Calculations on GeSi2 (P3m1) (-2.4% biaxial strain in the (11-20) plane) with PBEsol yield a lowest optical phonon frequency at Γ (imaginary shown as negative) of 65.34 cm⁻¹.

Calculations on LuNbO4 (P-4m2) with PBEsol yield a lowest optical phonon frequency at Γ (imaginary shown as negative) of -171.8 cm⁻¹, an average electronic part of the relative permittivity of 6.591, a directionally averaged long-wavelength refractive index of 2.567 and a refractive index difference n_e − n_o of -0.403.

With PBEsol, we obtain for MgCdTe2 (I-42d, no. 122) a lowest optical phonon frequency at Γ (imaginary shown as negative) of 39.39 cm⁻¹, an average electronic part of the relative permittivity of 6.907 and a directionally averaged long-wavelength refractive index of 2.628.

With SevenNet-0 (machine-learned potential), we obtain for Mn5PtNi4 (P4/mmm) a lowest optical phonon frequency at Γ (imaginary shown as negative) of 46.78 cm⁻¹.

Calculations on SnPbSSe (P3m1, no. 156) with LDA yield a lowest optical phonon frequency at Γ (imaginary shown as negative) of 40.89 cm⁻¹.

Calculations on Ba2CeSnO6 (P4/mmm, no. 123) with MACE-MPA-0 (machine-learned potential) yield a lowest optical phonon frequency at Γ (imaginary shown as negative) of -58.22 cm⁻¹.

With PBEsol, we obtain for Na3OCl (Pm-3m) (+2% biaxial strain in the (111) plane) a lowest optical phonon frequency at Γ (imaginary shown as negative) of 58.96 cm⁻¹, an average electronic part of the relative permittivity of 2.937 and a directionally averaged long-wavelength refractive index of 1.714.

With PET-MAD-S 1.6 (machine-learned potential), we obtain for wurtzite InN (uniaxial strain ∥ [0001]: -1.5%) a lowest optical phonon frequency at Γ (imaginary shown as negative) of 88.73 cm⁻¹.

With rigid-ion Morse (force field), we obtain for rutile SnO2 a lowest optical phonon frequency at Γ (imaginary shown as negative) of 171.3 cm⁻¹.

With PBE+D3(BJ), we obtain for fluorite CaF2 a lowest optical phonon frequency at Γ (imaginary shown as negative) of 244.3 cm⁻¹, an average electronic part of the relative permittivity of 2.271, a directionally averaged long-wavelength refractive index of 1.507 and a refractive index difference n_e − n_o of 0.000. In experiments on it, the electronic permittivity is 2.06 and the refractive index is 1.41 (3-5 um infrared band). In experiments on CaF2 (Fm-3m), the size of the birefringence is 0.0025 (evaporated film, from columnar microstructure, optic axis normal to film).

Calculations on SrPtAs (P63/mmc, no. 194) (uniaxial strain ∥ [1-100]: -1.2%) with PET-OMat-S (machine-learned potential) yield a lowest optical phonon frequency at Γ (imaginary shown as negative) of 47.01 cm⁻¹.

Calculations on wurtzite AlAs (P63mc, no. 186) (at the lattice parameters of GaAs) with PET-OMAD-S (machine-learned potential) yield a lowest optical phonon frequency at Γ (imaginary shown as negative) of 60.90 cm⁻¹.

With PBEsol, we obtain for In2AgCu (P-6m2, no. 187) a lowest optical phonon frequency at Γ (imaginary shown as negative) of 53.79 cm⁻¹.

With PBE, we obtain for Ge2Si3 (C2/m, no. 12) a lowest optical phonon frequency at Γ (imaginary shown as negative) of 86.01 cm⁻¹.

Calculations on Li2AuGa (F-43m) with PET-MAD-S 1.6 (machine-learned potential) yield a lowest optical phonon frequency at Γ (imaginary shown as negative) of 126.7 cm⁻¹.

Calculations on HgBe4Te5 (I-4m2) with SevenNet-l3i5 (machine-learned potential) yield a lowest optical phonon frequency at Γ (imaginary shown as negative) of 27.02 cm⁻¹.

Calculations on a 2D sheet of BP with PET-OMat-S (machine-learned potential) yield a lowest optical phonon frequency at Γ (imaginary shown as negative) of 295.2 cm⁻¹.

Calculations on TiMoCu2 (P4mm, no. 99) with PBEsol yield a lowest optical phonon frequency at Γ (imaginary shown as negative) of 132.1 cm⁻¹.

Calculations on S3MoO12 (R-3, no. 148) with PET-OMAD-S (machine-learned potential) yield a lowest optical phonon frequency at Γ (imaginary shown as negative) of -269.6 cm⁻¹.

With r2SCAN, we obtain for Cu2CN2 (I4/mmm, no. 139) (-2.25% biaxial strain in (100), no Poisson relaxation) a lowest optical phonon frequency at Γ (imaginary shown as negative) of 57.65 cm⁻¹.

Calculations on Ba3SnHf2O9 (P4/mmm, no. 123) with MACE-MPA-0 (machine-learned potential) yield a lowest optical phonon frequency at Γ (imaginary shown as negative) of 66.72 cm⁻¹.

Calculations on rutile HfO2 with r2SCAN yield a lowest optical phonon frequency at Γ (imaginary shown as negative) of 100.4 cm⁻¹.

Calculations on Mg4Zn3O7 (R-3m, no. 166) with MACE-MPA-0 (machine-learned potential) yield a lowest optical phonon frequency at Γ (imaginary shown as negative) of 66.52 cm⁻¹.

Calculations on SnGeCO (R3m) with SevenNet-0 (machine-learned potential) yield a lowest optical phonon frequency at Γ (imaginary shown as negative) of 93.96 cm⁻¹.